* VMoN2 (space group P-6m2): PET-MAD-S 1.6 (machine-learned potential) average volume per atom 9 Å^3/atom
* lithium indium telluride (space group No. 156), (112̄0) surface plane, 6.8 Å film: PBE+D3(BJ) ionization energy 5.4 eV
* ThNi₂P₂ (space group No. 129), substitutional Ba on the Th site, 12.5% Ba: DFT-r2SCAN unit-cell edge length a 4.116 Å, unit-cell parameter c 9.026 Å, mean distance between the dopant and its 18 nearest neighbours 3.174 Å, relative change in volume per atom 1.206 %
* ordered Sn₀.₂₅Si₀.₇₅ (space group No. 156), (112̄0) surface plane, 6.1 Å film, hydrogen-capped: DFT-PBE calculated band gap Eg 2.0 eV